At the PBEsol on HSE06 geometries level, tungsten at the hafnium position in orthorhombic HfO2 (Pca2_1, #29) (charge +1, spin 1/2, about C1 symmetry, nucleus: Hf with 7 O at 2.03 to 2.26 Å, 3.47 Å from the atom with the most spin) (remark: the electron may be partly the host's own) shows an atomic spin population (Voronoi partitioning) of 0.004 electrons.
According to HSE06, vanadium at the silicon position in 4H-SiC (4H polytype, charge -1, spin 1, on the quasi-cubic site of Si, about C3v symmetry, nucleus: Si with 4 C at 1.84 to 1.90 Å, 3.09 Å from the atom with the most spin, mean of 6 alike) has an atomic spin population (Voronoi partitioning) of 0.009 electrons, a spin-up minus spin-down s occupation in the atom's PAW sphere of 0.003 electrons and a p-orbital spin population in the atom's PAW sphere of 0.005 electrons.
At the HSE06 level, lanthanum at the zirconium position paired with tungsten at the hafnium position in HfZrO4 (Pc, #7) (polar orthorhombic phase, Hf and Zr in alternate (001) planes, charge -3, spin 1, about C1 symmetry, nucleus: W with 6 O at 2.07 to 2.29 Å and 1 Zr at 2.85 Å, part of the defect and with the most spin) shows an atomic spin population (Voronoi partitioning) of 1.541 electrons, a spin-up minus spin-down s occupation in the atom's PAW sphere of 0.085 electrons, a p-orbital spin population in the atom's PAW sphere of 0.004 electrons, a d-projected spin magnetization within the atom's PAW sphere of 1.411 electrons and a f-projected spin magnetization within the atom's PAW sphere of 0.001 electrons.
According to DD-PBE0 on HSE06 geometries, hafnium at the aluminum position paired with zinc at the aluminum position in alpha-Al2O3 (charge -1, spin 1/2, about C1 symmetry, nucleus: Hf with 6 O at 1.96 to 2.20 Å, part of the defect and with the most spin) has an atomic spin population (Voronoi partitioning) of 0.661 electrons.